* Ag$_4$Pt$_4$Pd (I4/mmm, No. 139): r2SCAN meta-GGA Pd 4d orbital occupancy per atom 9.4, band center ε_4d − E$_F$ of occupied Pd states -2.06 eV, Pt 5d orbital occupancy per atom 9.1, band center ε_5d − E$_F$ of occupied Pt states -2.64 eV, Ag 4d orbital occupancy per atom 9.8, band center ε_4d − E$_F$ of occupied Ag states -4.28 eV
* KV$_2$O$_{13}$I$_3$ (Ima2, No. 46): r2SCAN meta-GGA O 2p orbital occupancy per atom 4.9, VBM-referenced center of mass of the occupied O 2p partial DOS -2.44 eV
* SnGaCa$_4$N$_2$ (Amm2, No. 38): r2SCAN meta-GGA Ga 4s orbital occupancy per atom 1.5, band center ε_4s − E$_F$ of occupied Ga states -5.72 eV, Ga 4p orbital occupancy per atom 2.3, band center ε_4p − E$_F$ of occupied Ga states -1.99 eV, Sn 5s orbital occupancy per atom 1.5, band center ε_5s − E$_F$ of occupied Sn states -7.16 eV
* ordered Ge$_{0.4375}$Si$_{0.5625}$ (P1, No. 1): r2SCAN meta-GGA Ge 4s orbital occupancy per atom 1.3, VBM-referenced center of mass of the occupied Ge 4s partial DOS -9.32 eV, Ge 4p orbital occupancy per atom 2.8, VBM-referenced center of mass of the occupied Ge 4p partial DOS -3.66 eV, Si 3p orbital occupancy per atom 2.7, VBM-referenced center of mass of the occupied Si 3p partial DOS -3.85 eV
* CsRbSn2Sb2 (P3m1): r2SCAN+rVV10 Sn 5p orbital occupancy per atom 2.6, VBM-referenced center of mass of the occupied Sn 5p partial DOS -2.57 eV, Sb 5s orbital occupancy per atom 1.7, VBM-referenced center of mass of the occupied Sb 5s partial DOS -9.21 eV, Sb 5p orbital occupancy per atom 3.7, VBM-referenced center of mass of the occupied Sb 5p partial DOS -2.49 eV
* TcHgO$_4$F (C2/m, No. 12): r2SCAN+rVV10 F 2p orbital occupancy per atom 5.7, VBM-referenced center of mass of the occupied F 2p partial DOS -1.94 eV
* GaLa$_3$OS$_5$ (Pnma, No. 62): r2SCAN meta-GGA Ga 4p orbital occupancy per atom 1.3, VBM-referenced center of mass of the occupied Ga 4p partial DOS -4.19 eV, O 2p orbital occupancy per atom 4.7, VBM-referenced center of mass of the occupied O 2p partial DOS -2.50 eV, S 3p orbital occupancy per atom 4.6, VBM-referenced center of mass of the occupied S 3p partial DOS -2.08 eV
* RhPdAgO$_4$ (Imma, No. 74): r2SCAN meta-GGA Ag 4d orbital occupancy per atom 9.8, VBM-referenced center of mass of the occupied Ag 4d partial DOS -2.48 eV, Pd 4d orbital occupancy per atom 8.0, VBM-referenced center of mass of the occupied Pd 4d partial DOS -4.23 eV, Rh 4d orbital occupancy per atom 7.2, VBM-referenced center of mass of the occupied Rh 4d partial DOS -2.44 eV
* C$_{24}$H$_{24}$N$_{10}$O$_8$Zn (P$\bar{1}$, No. 2): r2SCAN+rVV10 Zn 3d orbital occupancy per atom 10, VBM-referenced center of mass of the occupied Zn 3d partial DOS -4.25 eV, C 2p orbital occupancy per atom 2.7, VBM-referenced center of mass of the occupied C 2p partial DOS -5.01 eV, O 2p orbital occupancy per atom 4.7, VBM-referenced center of mass of the occupied O 2p partial DOS -3.53 eV
* Al$_2$GaMgBa (Imm2, No. 44): r2SCAN meta-GGA Al 3p orbital occupancy per atom 2.6, band center ε_3p − E$_F$ of occupied Al states -2.38 eV
* InSbTe$_3$ (Pnma, No. 62): r2SCAN+rVV10 In 5s orbital occupancy per atom 1.1, VBM-referenced center of mass of the occupied In 5s partial DOS -5.85 eV, In 5p orbital occupancy per atom 1.7, Sb 5s orbital occupancy per atom 1.9, VBM-referenced center of mass of the occupied Sb 5s partial DOS -8.59 eV, Sb 5p orbital occupancy per atom 2.7
* Ni8Ga2P (Immm): r2SCAN meta-GGA P 3p orbital occupancy per atom 3.8, band center ε_3p − E$_F$ of occupied P states -5.78 eV